Computed values

Q: What does r²SCAN+rVV10 give for orthorhombic Sr₂CdAs₂ [Cmc2₁]?
A: The formation energy from the elements is -1.15 eV atom⁻¹.